Ti3W2O12 (Pbcn) by r2SCAN -> mean Bader basin volume (Ti) 8.7 Å³, mean Bader basin volume (W) 8.6 Å³, mean Bader basin volume (O) 17.6 Å³
Sr2InPuO6 (P2_1/c) by r2SCAN+U -> mean Bader basin volume (Sr) 16.7 Å³, mean Bader basin volume (In) 11.6 Å³, mean Bader basin volume (Pu) 14.4 Å³, mean Bader basin volume (O) 14.4 Å³
In3Ga2Sn3 (Immm) by r2SCAN -> mean Bader basin volume (In) 24.6 Å³, mean Bader basin volume (Ga) 20.7 Å³, mean Bader basin volume (Sn) 27.4 Å³
NiPd2Pt2 (R-3m) by r2SCAN -> mean Bader basin volume (Ni) 10.3 Å³, mean Bader basin volume (Pd) 14.7 Å³, mean Bader basin volume (Pt) 16.2 Å³
BaSrPd2Tl4 (Amm2) by r2SCAN -> mean Bader basin volume (Ba) 27.3 Å³, mean Bader basin volume (Sr) 20.9 Å³, mean Bader basin volume (Pd) 23.6 Å³, mean Bader basin volume (Tl) 29.8 Å³
W2NiIr9 (P4/mmm) by r2SCAN -> mean Bader basin volume (W) 11.7 Å³, mean Bader basin volume (Ni) 10.0 Å³, mean Bader basin volume (Ir) 15.2 Å³
Y3O (P6_322) by r2SCAN -> mean Bader basin volume (Y) 26.6 Å³, mean Bader basin volume (O) 13.8 Å³
CsRhH4 (C2/c) by r2SCAN -> mean Bader basin volume (Cs) 40.4 Å³, mean Bader basin volume (Rh) 20.1 Å³, mean Bader basin volume (H) 8.8 Å³
ScZrF6 (Fm-3m) by r2SCAN -> mean Bader basin volume (Sc) 8.8 Å³, mean Bader basin volume (Zr) 11.8 Å³, mean Bader basin volume (F) 17.1 Å³
K2C5O9N8 (P-1) by r2SCAN -> mean Bader basin volume (K) 21.5 Å³, mean Bader basin volume (C) 7.0 Å³, mean Bader basin volume (O) 15.2 Å³, mean Bader basin volume (N) 11.1 Å³
K2MnPO3F4 (P2_1/c) by r2SCAN+U -> mean Bader basin volume (K) 20.4 Å³, mean Bader basin volume (Mn) 7.6 Å³, mean Bader basin volume (P) 2.8 Å³, mean Bader basin volume (O) 17.2 Å³, mean Bader basin volume (F) 15.7 Å³
Fe4PdAl5 (P4/mmm) by r2SCAN -> mean Bader basin volume (Fe) 17.9 Å³, mean Bader basin volume (Pd) 21.2 Å³, mean Bader basin volume (Al) 6.8 Å³
Mg2ScNbN4 (P2/m) by r2SCAN -> mean Bader basin volume (Mg) 4.8 Å³, mean Bader basin volume (Sc) 8.2 Å³, mean Bader basin volume (Nb) 9.7 Å³, mean Bader basin volume (N) 14.5 Å³
MgPt2In (Pmm2) by r2SCAN -> mean Bader basin volume (Mg) 5.4 Å³, mean Bader basin volume (Pt) 23.5 Å³, mean Bader basin volume (In) 14.4 Å³
RhPdGa (I4mm) by r2SCAN -> mean Bader basin volume (Rh) 15.9 Å³, mean Bader basin volume (Pd) 15.9 Å³, mean Bader basin volume (Ga) 10.6 Å³
PtZnGe (F-43m) by r2SCAN -> mean Bader basin volume (Pt) 22.5 Å³, mean Bader basin volume (Zn) 12.8 Å³, mean Bader basin volume (Ge) 16.6 Å³
FrPd2Sb (Pmmn) by r2SCAN+rVV10 -> mean Bader basin volume (Fr) 43.2 Å³, mean Bader basin volume (Pd) 23.1 Å³, mean Bader basin volume (Sb) 28.4 Å³
KPbMgCl6 (P-31c) by r2SCAN+rVV10 -> mean Bader basin volume (K) 21.6 Å³, mean Bader basin volume (Pb) 20.3 Å³, mean Bader basin volume (Mg) 5.5 Å³, mean Bader basin volume (Cl) 34.6 Å³
KBaSiO3(OH) (P2_1) by r2SCAN -> mean Bader basin volume (K) 19.5 Å³, mean Bader basin volume (Ba) 25.6 Å³, mean Bader basin volume (H) 1.4 Å³, mean Bader basin volume (Si) 3.0 Å³, mean Bader basin volume (O) 18.2 Å³
TlCu(CO3)(OH) (P6_3/m) by r2SCAN+U+rVV10 -> mean Bader basin volume (Tl) 31.6 Å³, mean Bader basin volume (Cu) 9.3 Å³, mean Bader basin volume (H) 2.9 Å³, mean Bader basin volume (C) 3.4 Å³, mean Bader basin volume (O) 13.4 Å³
La8GeSe7 (Fm-3m) by r2SCAN+rVV10 -> mean Bader basin volume (La) 23.5 Å³, mean Bader basin volume (Ge) 35.4 Å³, mean Bader basin volume (Se) 33.1 Å³
Ba3InGaSi2 (Imm2) by r2SCAN -> mean Bader basin volume (Ba) 31.2 Å³, mean Bader basin volume (In) 30.7 Å³, mean Bader basin volume (Ga) 26.1 Å³, mean Bader basin volume (Si) 37.9 Å³
Pd8Sn (I4/mmm) by r2SCAN -> mean Bader basin volume (Pd) 15.4 Å³, mean Bader basin volume (Sn) 14.8 Å³
SrPtZn4 (P-6m2) by r2SCAN -> mean Bader basin volume (Sr) 18.4 Å³, mean Bader basin volume (Pt) 24.3 Å³, mean Bader basin volume (Zn) 16.8 Å³